When the (11-20) surface of In2PSb (space group R3m, No. 160) (film 4.4 angstroms in thickness) is calculated with PBEsol, the nearest-neighbor distance averaged over all atoms is 2.570 Å, the film thickness (nucleus to nucleus) is 3.164 Å and the closest atom–atom distance is 2.491 Å.